Calculated properties

At the r2SCAN level, a Ga atom (bonded to 4 O at 1.82 to 1.88 Å) in In-Ga-Zn oxide (amorphous, 3:2:1 metal atomic ratio) (quenched structure 8, no defects) (remark: such values missed their lab check; a learned potential made the glass; the sign means little, as η is near 1) shows a ⁷¹Ga quadrupolar coupling constant C_Q of 14.8 MHz and an asymmetry parameter η of the electric field gradient tensor of 0.93.
According to HSE06, a near-interface oxygen vacancy in the a-HfO2/a-SiO2 stack with 2 La substituted for 2 Hf next to the vacancy (within non-crystalline HfO2, 2.7 Å from interface no. 1) (remark: one site in one model; the glass itself may hold the carrier; includes a wider rearrangement of the stack; this method missed its lab check) has a thermodynamic transition level ε(0/-1) relative to the valence band maximum of amorphous HfO2 of 4.92 eV and a thermodynamic transition level ε(-1/-2) relative to the valence band maximum of amorphous HfO2 of 5.34 eV.
At the r²SCAN with HSE06 band edges level, nitrogen substituting for arsenic (NAs) in luzonite Ga0.75Al0.25As (ordered alloy) shows a stable dopant charge state q (the only one) of 0.00 e.
At the r²SCAN ΔSCF on r²SCAN+rVV10 geometries level, a surface Zn atom (bonded to 3 O, and to N of the adsorbate; 0.1 Å above the adsorbate-free surface's top heavy atom; one of 2 alike) beside the adsorbed product of the step SiH(NMe2)3 → SiH(NMe2)2* + NMe2* on bare wurtzite ZnO(10-10) (coverage 0.75 per nm²) (remark: its lab check passed, but had no case like this; the product may have lower forms) shows a ΔE_B(Zn 2p3/2) relative to the substrate line of -0.17 eV, a Zn 2p3/2 CLS in the initial-state approximation, relative to the substrate peak of -0.12 eV and a final-state component of the Zn 2p3/2 CLS (referenced to the substrate line) of -0.05 eV.
At the RPBE level, Mg diffusion along the Σ11 [1-10] symmetric tilt boundary with a (113) boundary plane in fcc Al (remark: the same calculation in r2SCAN missed its lab check) shows an E_m of the Mg–vacancy complex on Al sites, ∥ [1-10] of 0.49 eV and an E_m of the Mg–vacancy complex on Al sites, ∥ [33-2] of 0.84 eV.
At the RPBE//r²SCAN+rVV10 level, the etch step (*Ge)2(*GeH)Ge• + CHF3(g) → (*Ge)2(*GeH)GeF + CHF2(g) (the dangling bond taking F from CHF3) on Ge(100)-(2×1), with one H on each dimer atom (1.28 nm² cell) (remark: not checked against measurements) shows an adsorption energy E_ads before reaction (negative = exothermic) of 0.16 eV, an E_rxn (non-interacting products minus non-interacting reactants) of 0.62 eV, a final-state energy relative to the separated reactants (products still adsorbed) of 0.77 eV and an energy required to desorb the volatile reaction product of -0.15 eV.
According to HSE06 ΔSCF, a Si atom (bonded to 3 Si at 2.34 to 2.39 Å; 0.0 Å from the defect's centre; 0.8 Å into the Si from the interface) at a Si dangling bond (backed by three Si, a centre of the Pb family) (charge -1; 0.8 Å into the Si from the interface) in a stack of SiO2/Si(001) interface (remark: atoms' shifts narrowly missed their lab check; one small model of the interface; the frozen core made Si's shifts 12% too large in test molecules) has a Si 2p core-level shift relative to the same atom in the defect-free structure of -1.64 eV.
At the CCSD(T)//ωB97X-D3(BJ) level, the gas-phase dissociative electron attachment e⁻ + SnCl3(NSi2H6) → SnCl3⁻ + NSi2H6 (remark: not checked against measurements) shows a 0 K thermochemical threshold energy of -0.63 eV.
According to PBEsol (partly with r²SCAN force constants) + T-matrix and Boltzmann transport, gold substituting for indium (AuIn) in ZnInGaO4 (indium gallium zinc oxide) [R3m] (ordered structural model, uncharged defects at 1 × 10²⁶ m⁻³, orientation-averaged) (remark: the same calculation in r2SCAN missed its lab check; the real, disordered material conducts heat much less well) has a phonon thermal conductivity at 300 K with mean free paths limited to 20 nm by boundary scattering of 4.88 W/(m·K), a phonon thermal conductivity at 300 K with mean free paths limited to 100 nm by boundary scattering of 8.28 W/(m·K) and a phonon thermal conductivity at 300 K with mean free paths limited to 1000 nm by boundary scattering of 13.6 W/(m·K).
At the transition-state theory with Eckart tunneling on ωB97M-V//ωB97X-D3(BJ) level, the gas-phase protolysis ScCp3 + N2H4 → Sc(NH2NH)Cp2 + CpH (remark: this method missed its lab check on rates) shows a log10 of the high-pressure-limit rate constant (cm³ molecule⁻¹ s⁻¹) at 100 °C of -15.5, a log10 of the high-pressure-limit rate constant (cm³ molecule⁻¹ s⁻¹) at 200 °C of -15.4, a log10 of the high-pressure-limit rate constant (cm³ molecule⁻¹ s⁻¹) at 300 °C of -15.2 and a log10 of the high-pressure-limit rate constant (cm³ molecule⁻¹ s⁻¹) at 400 °C of -15.1.
According to rev-vdW-DF2//r²SCAN+rVV10, the ligand transfer F* + Al(CH3)3 → CH3* + AlF(CH3)2, which hands CH3 to a top Hf atom (originally bonded to 6 F) on amorphous HfOF2 (1.39 nm² cell) (remark: not checked against measurements; one site of one small amorphous model) has an E_ads before reaction (negative = bound) of -1.13 eV, an energy of the separated products relative to the separated reactants of 0.24 eV, an E(adsorbed products) − E(separated reactants) of -1.48 eV and an energy of the desorbed gaseous product relative to its adsorbed state of 1.73 eV.
At the r2SCAN level, an O atom (bonded to 1 In, 1 Ga and 1 Zn; 3.24 Å from the defect) at an O vacancy holding two H (charge +2; as one H on metal and a hydroxyl; the missing O was bonded to 1 In, 1 Ga and 2 Zn; nearest metals Ga at 1.9 Å, Zn at 2.0 Å, In at 2.6 Å, Ga at 3.3 Å and Zn at 3.5 Å) in In-Ga-Zn oxide (amorphous, 1:1:4 metal atomic ratio) (remark: not checked against measurements; a learned potential made the glass; the structure isn't a minimum in HSE06; without the cell's charged background, about 0.2 eV higher per unit of positive charge; with the core hole its sign may differ) shows an O 1s binding energy shift in the initial-state approximation, relative to the O mean in the pristine film of -0.29 eV and an initial-state ΔBE(O 1s) vs. the same atom without the defect of -0.04 eV.